Simulation summary

Compound	Space group	Case	Functional	Remark	Seebeck coefficient (1e+18 cm⁻³ doping, 600 K) [μV/K]	Seebeck coefficient (1e+19 cm⁻³ doping, 600 K) [μV/K]	Seebeck coefficient (1e+20 cm⁻³ doping, 600 K) [μV/K]	Seebeck coefficient (1e+21 cm⁻³ doping, 600 K) [μV/K]
La3YS6	R-3	holes	HSE06 + spin-orbit coupling	-	713	516	321	145
Ag<sub>2</sub>SiS<sub>3</sub>	P2<sub>1</sub>/c	holes	r2SCAN + spin-orbit coupling	-	717	519	322	137
NiSi<sub>64</sub>	P-43m	negative charge carriers (e⁻)	r2SCAN + spin-orbit coupling	The undoped crystal's own electrons and holes change the coefficient by 10 μV/K or more up to 10¹⁸ per cm³ at 600 K and up to 10¹⁹ at 900 K, and the second set's often at heavier doping and lower temperature too. Those values hang on the gap, and on giving electrons and holes the same relaxation time. HSE06 gives these bands a gap of 0.98 eV	-403	-328	-168	-70
SnNS	P21/c	holes	r2SCAN + spin-orbit coupling	-	620	423	230	80